Calculated properties

| Formula | Symmetry | System | Theory | Result | experiment |
|---|---|---|---|---|---|
| tetragonal CdSc2O4 | P-42m, #111 | - | DFT-r2SCAN | lowest q = 0 optical phonon frequency ν_opt (minus sign if imaginary) 104.5 1/cm | - |
| RbBrF | I4/mmm | - | DFT-HSE06 | lowest q = 0 optical phonon frequency ν_opt (minus sign if imaginary) 44.95 1/cm | - |
| monoclinic IrRhPt10 | C2/m, #12 | (001) plane strained biaxially by +3% | DFT-HSE06 | computed bandgap 0.00 eV | - |
| orthorhombic ZnThN2 | Pmmn, #59 | - | rVV10+SOC | hole conductivity effective mass (directional harmonic mean) 1.457 mₑ; VRH shear modulus G 43.15 GPa; E_Hill 113.2 GPa; ω_max(Γ) of the simulation cell 568.9 1/cm; Voigt-Reuss-Hill Poisson ratio ν_VRH 0.311; aggregate compressional wave velocity VP 4.306 km s⁻¹ | - |
| tetragonal HfTiNbN3 | I4mm, #107 | - | DFT-PBEsol | bulk modulus 286 GPa | - |
| tetragonal ordered Cs0.5Rb0.5CaBi | P4mm, #99 | - | DFT-r2SCAN | density ρ 4.455 g/cm^3; mean nearest-neighbour (NN) spacing 3.462 Å; cell length a 5.500 Å; c 8.829 Å; avg. NN distance at the Bi site (4 neighbors) 3.237 Å | - |
| trigonal GaSc2Al3N6 | P3m1, #156 | - | DFT-r2SCAN | heat of formation -1.44 eV per atom | - |
| orthorhombic Ca2Pd2CoNiP4 | C222, #21 | - | rVV10 | N(E) within ~0.4 eV of EF 0.540 states/eV per atom; spin polarization ratio near the Fermi energy -14.73 %; largest on-site spin moment 0.864 μ_B | - |
| CaScCu2Si2 | P-3m1 | - | LAK | heat of formation -0.49 eV per atom | - |
| BaMgTeSe | Pm | - | DFT-PBEsol | heat of formation -1.37 eV per atom | - |
| trigonal Cs2InScS4 | P-3m1, #164 | - | LAK | computed smallest valence-to-conduction band gap at the same k-point 2.663 eV | - |
| orthorhombic Y2PdNiAl4 | Amm2, #38 | using the Y2PdAuAl4 cell parameters | LAK | computed bandgap 0.00 eV | - |
| PdPtF6 | R-3 | -0.5% uniaxial strain along [0001] | DFT-PBEsol | N(E) within ~0.2 eV of EF 1.167 states/eV per atom; strain energy 0.047 meV per atom; uniaxial stress σ (positive in tension) -0.172 GPa | - |
| trigonal CaAlGeH | P3m1, #156 | - | DFT-r2SCAN | conduction-band effective mass 0.29 mₑ | - |
| tetragonal ZnAg | I41/amd, #141 | - | HSE12s | computed bandgap 0.00 eV | ZnAg (phase not stated): band gap = 0 eV (metallic, no gap) |
| rhombohedral PtTe | R-3m, #166 | - | r²SCAN+rVV10 | lowest q = 0 optical phonon frequency ν_opt (minus sign if imaginary) 88.93 1/cm | - |